binary-encounter-Bethe (BEB) theory on Hartree-Fock orbitals with an ωB97M-V threshold run on gaseous SF3Br, name: bromotrifluorosulfur (remark: not checked against measurements) finished: maximum total ionisation cross section by electron impact = 8.82 Å², electron kinetic energy at the ionisation cross-section peak (E_peak) = 94 eV
binary-encounter-Bethe (BEB) theory on Hartree-Fock orbitals with an ωB97M-V threshold run on gaseous AsO2F, name: fluorodioxoarsenic (remark: not checked against measurements) finished: maximum total ionisation cross section by electron impact = 5.99 Å², electron kinetic energy at the ionisation cross-section peak (E_peak) = 102 eV
binary-encounter-Bethe (BEB) theory on Hartree-Fock orbitals with an ωB97M-V threshold run on gaseous AlH2F, name: fluorodihydridoaluminium (remark: not checked against measurements) finished: maximum total ionisation cross section by electron impact = 4.41 Å², electron kinetic energy at the ionisation cross-section peak (E_peak) = 75 eV
binary-encounter-Bethe (BEB) theory on Hartree-Fock orbitals with an ωB97M-V threshold run on gaseous Sb(CF3)Cl2, name: dichloro(trifluoromethyl)antimony (remark: not checked against measurements) finished: maximum total ionisation cross section by electron impact = 13.3 Å², electron kinetic energy at the ionisation cross-section peak (E_peak) = 84 eV
binary-encounter-Bethe (BEB) theory on Hartree-Fock orbitals with an ωB97M-V threshold run on gaseous Ge(NHMe)4, name: tetrakis(methylamino)germane (remark: not checked against measurements) finished: maximum total ionisation cross section by electron impact = 24.0 Å², electron kinetic energy at the ionisation cross-section peak (E_peak) = 76 eV
binary-encounter-Bethe (BEB) theory on Hartree-Fock orbitals with an ωB97M-V threshold run on gaseous AlCl3(OH2), name: aquatrichloroaluminium (remark: not checked against measurements) finished: maximum total ionisation cross section by electron impact = 13.8 Å², electron kinetic energy at the ionisation cross-section peak (E_peak) = 72 eV
binary-encounter-Bethe (BEB) theory on Hartree-Fock orbitals with an ωB97M-V threshold run on gaseous SnCl3(OPh), name: trichloro(phenoxo)tin (remark: not checked against measurements) finished: maximum total ionisation cross section by electron impact = 24.7 Å², electron kinetic energy at the ionisation cross-section peak (E_peak) = 75 eV
binary-encounter-Bethe (BEB) theory on Hartree-Fock orbitals with an ωB97M-V threshold run on gaseous SnCl4(NCMe), name: (acetonitrile)tetrachlorotin (remark: not checked against measurements) finished: maximum total ionisation cross section by electron impact = 21.3 Å², electron kinetic energy at the ionisation cross-section peak (E_peak) = 72 eV
binary-encounter-Bethe (BEB) theory on Hartree-Fock orbitals with an ωB97M-V threshold run on gaseous SiCpCl3, name: trichloro(cyclopentadienyl)silane (remark: not checked against measurements) finished: maximum total ionisation cross section by electron impact = 21.7 Å², electron kinetic energy at the ionisation cross-section peak (E_peak) = 73 eV
binary-encounter-Bethe (BEB) theory on Hartree-Fock orbitals with an ωB97M-V threshold run on gaseous PdI2, name: palladium diiodide (remark: not checked against measurements; Hartree-Fock's electronic state may differ from DFT's) finished: maximum total ionisation cross section by electron impact = 15.2 Å², electron kinetic energy at the ionisation cross-section peak (E_peak) = 62 eV
binary-encounter-Bethe (BEB) theory on Hartree-Fock orbitals with an ωB97M-V threshold run on gaseous SiMe3(CH2Ph), name: (benzyl)trimethylsilane (remark: not checked against measurements) finished: maximum total ionisation cross section by electron impact = 26.9 Å², electron kinetic energy at the ionisation cross-section peak (E_peak) = 72 eV
binary-encounter-Bethe (BEB) theory on Hartree-Fock orbitals with an ωB97M-V threshold run on gaseous SiCl2(OSiMe3), name: dichloro(trimethylsiloxo)silicon (remark: not checked against measurements) finished: maximum total ionisation cross section by electron impact = 21.1 Å², electron kinetic energy at the ionisation cross-section peak (E_peak) = 74 eV
binary-encounter-Bethe (BEB) theory on Hartree-Fock orbitals with an ωB97M-V threshold run on gaseous GeMe2Br, name: bromodimethylgermanium (remark: not checked against measurements) finished: maximum total ionisation cross section by electron impact = 13.4 Å², electron kinetic energy at the ionisation cross-section peak (E_peak) = 64 eV
binary-encounter-Bethe (BEB) theory on Hartree-Fock orbitals with an ωB97M-V threshold run on gaseous RhCp(CO), name: carbonyl(cyclopentadienyl)rhodium (remark: not checked against measurements; Hartree-Fock's electronic state may differ from DFT's; a ground state's spin is unsure) finished: maximum total ionisation cross section by electron impact = 18.9 Å², electron kinetic energy at the ionisation cross-section peak (E_peak) = 79 eV
binary-encounter-Bethe (BEB) theory on Hartree-Fock orbitals with an ωB97M-V threshold run on gaseous Si(SiMe3)F2, name: difluoro(trimethylsilyl)silicon (remark: not checked against measurements) finished: maximum total ionisation cross section by electron impact = 15.9 Å², electron kinetic energy at the ionisation cross-section peak (E_peak) = 78 eV
binary-encounter-Bethe (BEB) theory on Hartree-Fock orbitals with an ωB97M-V threshold run on gaseous AsMe3, name: trimethylarsine (remark: not checked against measurements) finished: maximum total ionisation cross section by electron impact = 13.0 Å², electron kinetic energy at the ionisation cross-section peak (E_peak) = 68 eV
binary-encounter-Bethe (BEB) theory on Hartree-Fock orbitals with an ωB97M-V threshold run on gaseous PtMe2, name: dimethylplatinum (remark: not checked against measurements; Hartree-Fock's electronic state may differ from DFT's) finished: maximum total ionisation cross section by electron impact = 12.9 Å², electron kinetic energy at the ionisation cross-section peak (E_peak) = 73 eV
binary-encounter-Bethe (BEB) theory on Hartree-Fock orbitals with an ωB97M-V threshold run on gaseous Fe(CO)5, name: pentacarbonyliron (remark: not checked against measurements; its ionization threshold is unsure; Hartree-Fock's electronic state may differ from DFT's) finished: maximum total ionisation cross section by electron impact = 15.4 Å², electron kinetic energy at the ionisation cross-section peak (E_peak) = 105 eV
binary-encounter-Bethe (BEB) theory on Hartree-Fock orbitals with an ωB97M-V threshold run on gaseous InMe3(NH3), name: amminetrimethylindium (remark: not checked against measurements) finished: maximum total ionisation cross section by electron impact = 17.0 Å², electron kinetic energy at the ionisation cross-section peak (E_peak) = 73 eV
binary-encounter-Bethe (BEB) theory on Hartree-Fock orbitals with an ωB97M-V threshold run on gaseous ScCl3(NHMe2), name: trichloro(dimethylamine)scandium (remark: not checked against measurements; Hartree-Fock's electronic state may differ from DFT's) finished: maximum total ionisation cross section by electron impact = 19.6 Å², electron kinetic energy at the ionisation cross-section peak (E_peak) = 74 eV
binary-encounter-Bethe (BEB) theory on Hartree-Fock orbitals with an ωB97M-V threshold run on gaseous BeF2, name: beryllium difluoride (remark: not checked against measurements; its ionization threshold is unsure) finished: maximum total ionisation cross section by electron impact = 3.48 Å², electron kinetic energy at the ionisation cross-section peak (E_peak) = 114 eV
binary-encounter-Bethe (BEB) theory on Hartree-Fock orbitals with an ωB97M-V threshold run on gaseous W(CF3)Cl5, name: pentachloro(trifluoromethyl)tungsten (remark: not checked against measurements; Hartree-Fock's electronic state may differ from DFT's) finished: maximum total ionisation cross section by electron impact = 21.6 Å², electron kinetic energy at the ionisation cross-section peak (E_peak) = 84 eV
binary-encounter-Bethe (BEB) theory on Hartree-Fock orbitals with an ωB97M-V threshold run on gaseous PhEt, name: ethylbenzene finished: maximum total ionisation cross section by electron impact = 17.9 Å²
binary-encounter-Bethe (BEB) theory on Hartree-Fock orbitals with an ωB97M-V threshold run on gaseous W(CO)5(CNMe), name: pentacarbonyl(methyl isocyanide)tungsten (remark: not checked against measurements; its ionization threshold is unsure; Hartree-Fock's electronic state may differ from DFT's) finished: maximum total ionisation cross section by electron impact = 24.6 Å², electron kinetic energy at the ionisation cross-section peak (E_peak) = 85 eV